At the PBE+D3(BJ) level, WSeTe (P6_3mc, hexagonal) shows a theoretical band gap of 0.69 eV. According to vdW-DF-cx, Pb2TiSnO6 (Pmm2, orthorhombic) (+0.5% (010) biaxial strain) has a theoretical band gap of 1.66 eV. At the PBE level, BaMgF2Cl2 (R-3m, rhombohedral) shows a theoretical band gap of 2.62 eV. At the PW91 level, tetragonal perovskite PbVO3 shows a theoretical band gap of 0.40 eV. According to LDA, NbAlN2 (P-3m1, trigonal) (+1.2% (0001) biaxial strain) has a theoretical band gap of 0.00 eV. According to PBE, Sn3N4 (P6_3/m, hexagonal) (P = 20 GPa) has a theoretical band gap of 0.87 eV. When Sn3N4 (γ, spinel, Fd-3m) at ambient pressure is measured, the band gap is 1.55 eV. According to PBEsol, Ba2PbZr3O9 (P4/mmm, tetragonal) (P = 2.5 GPa) has a theoretical band gap of 3.33 eV. According to r2SCANh, HFeO2 (P-1) (at 6 GPa) has a theoretical band gap of 2.51 eV. According to PBEsol, MnFeNi6 (Fm-3m, cubic) (-2.25% (001) biaxial strain, out-of-plane dimension fixed) has a theoretical band gap of 0.00 eV. At the PBEsol level, CrNbN2 (P4/mmm, tetragonal) (under uniaxial strain of -0.8% in the [001] direction) shows a theoretical band gap of 0.00 eV. According to rev-vdW-DF2, h-BN (P6_3/mmc, hexagonal) (under uniaxial strain of -0.75% in the [0001] direction) has a theoretical band gap of 3.45 eV. When unstrained BN (hexagonal, P63/mmc) is measured, the band gap is 6.4 eV (approximate). According to PBEsol, W3Fe (R-3m, rhombohedral) has a theoretical band gap of 0.00 eV.